VReS4 [P-3m1, #164], +1% (0001) biaxial strain; PBE+D3(BJ); density of states within about 0.4 eV of the Fermi level 0.684 states/eV per atom; spin polarisation near the Fermi level -7.61 %; largest spin moment on one atom 0.582 μB; energy relative to the unstrained cell 1.574 meV/atom; mean in-plane stress, positive in tension 1.556 GPa
Ge2P2Te, atomically thin sheet, in-plane strain: +2.4%, biaxial; PBEsol; calculated band gap 0.00 eV
HfPdSe4 [P2/m, #10]; rev-vdW-DF2; density of states within about 0.2 eV of the Fermi level 0.263 states/eV per atom
NaSn5 [P-42_1m, #113]; PBEsol+D3(BJ); density of states within about 0.4 eV of the Fermi level 0.250 states/eV per atom
Ge2VSbS5 [P3m1, #156]; r2SCAN; largest spin moment on one atom 1.945 μB
B2NP [R3m, #160], -2% (0001) biaxial strain; PBE; energy relative to the unstrained cell 11.98 meV/atom; mean in-plane stress, positive in tension -10.85 GPa
YFe3 [R-3m, #166], +1.6% (0001) biaxial strain; PBE; volume 15.5 Å³ per atom
NaTa2O5 [Cmmm, #65]; r2SCAN; volume 12.2 Å³ per atom
Ga3AlAs3Sb [Cm]; GFN1-xTB (tight binding); volume 24.6 Å³ per atom
Cd4SSe2Te [Pm]; LDA (remark: doubtful: the gap is so narrow that the bands may be crossed or inverted); calculated band gap 0.04 eV
HfCl3 [P63/mcm], at 2 GPa; revTPSS (remark: doubtful); density of states within about 0.2 eV of the Fermi level 0.344 states/eV per atom
ordered Sc0.5Ga0.5N [R-3m, #166]; r2SCAN; volume 10.4 Å³ per atom